Simulation summary

As measured, FeF3 (R-3c) has a density of 3.52 g/cm³ (293 K). Calculations on iron trifluoride [P4₂/mnm] with r²SCAN+U yield a crystallographic density D_x of 3.66 g/cc and an energy above the convex hull of competing phases of 40 meV/atom.
Calculations on Cu2GeO5 [P1] with DFT (r2SCAN) yield a crystallographic density D_x of 4.62 g/cc, an energy above the convex hull of competing phases of 53 meV/atom, a cohesive energy per atom of 4.25 eV/atom and a total density of states (TDOS) at E_F of 0.03 per eV per atom.
With DFT (r2SCAN), we obtain for titanium ruthenium gallium germanide (Ti₃RuGa₂Ge₃) [P4̄2₁m] a crystallographic density D_x of 6.59 g/cc, an energy above the convex hull of competing phases of 298 meV/atom, a cohesive energy per atom of 4.48 eV/atom and a total density of states (TDOS) at E_F of 0.63 per eV per atom.
With r²SCAN+U, we obtain for strontium manganese oxide (SrMn₃O₄) [P4/mmm] a crystallographic density D_x of 4.48 g/cc, an energy above the convex hull of competing phases of 233 meV/atom and a total density of states (TDOS) at E_F of 0.16 per eV per atom.
With DFT (r2SCAN), we obtain for yttrium aluminum nitride (Y₃AlN₄) [Pmn2₁] a crystallographic density D_x of 5.29 g/cc, an energy above the convex hull of competing phases of 80 meV/atom and a cohesive energy per atom of 6.19 eV/atom.
Calculations on calcium copper tin arsenide (Ca₂CuSn₂As) [R3m] with DFT (r2SCAN) yield a crystallographic density D_x of 5.03 g/cc, an energy above the convex hull of competing phases of 38 meV/atom and a cohesive energy per atom of 3.62 eV/atom.
Calculations on lithium aluminum sulfide (Li₃AlS₂) [P3̄m1] with DFT (r2SCAN) yield a crystallographic density D_x of 1.80 g/cc, an energy above the convex hull of competing phases of 494 meV/atom and a cohesive energy per atom of 3.21 eV/atom.
Calculations on Cu₂O₆Se [P2/c] with r²SCAN+rVV10 yield a crystallographic density D_x of 4.59 g/cc, an energy above the convex hull of competing phases of 105 meV/atom and a cohesive energy per atom of 3.69 eV/atom.
Calculations on InRuO4 [Pbcn] with DFT (r2SCAN) yield a crystallographic density D_x of 6.67 g/cc, an energy above the convex hull of competing phases of 28 meV/atom and a cohesive energy per atom of 4.69 eV/atom.
Calculations on chromium antimonate [I4₁md] with r²SCAN+U yield a crystallographic density D_x of 6.08 g/cc and an energy above the convex hull of competing phases of -120 meV/atom.
Calculations on BiNbO3(O2) [P21/c] with r²SCAN+rVV10 yield a crystallographic density D_x of 6.97 g/cc, an energy above the convex hull of competing phases of 165 meV/atom and a cohesive energy per atom of 5.23 eV/atom.
Measurements on Fe3Al (Fm-3m) find a density of 6.7 g/cm³. With DFT (r2SCAN), we obtain for triiron aluminide [Fm3̄m] a crystallographic density D_x of 6.67 g/cc, an energy above the convex hull of competing phases of 46 meV/atom, a cohesive energy per atom of 4.54 eV/atom and a total density of states (TDOS) at E_F of 1.13 per eV per atom.